InGaZnO₄ in a low-density amorphous state at 5.53 g/cm³, In atom (bonded to 5 O; 3.81 Å from the defect) at interstitial H (charge -1; as H on metal; nearest metals In at 1.9 Å, In at 2.0 Å, In at 3.6 Å, In at 3.7 Å and In at 3.7 Å) | LAK on r2SCAN geometries (remark: such values missed their lab check, which had only other elements; a learned potential made the glass; usually not the lowest form at this charge) | C_Q (e²qQ/h) of ¹¹⁵In: 146 MHz